The (1 0 1) surface plane of Nb5 Rh1 Ta4 (P4/mmm) (9.6 Å slab) was studied in r2SCAN+rVV10, where its WF equals 3.73 eV.

As1 B2 P1 (P-4m2) was studied in optB88-vdW, where its formation energy referenced to the F-43m phases of BP and BAs equals 18.17 meV per atom.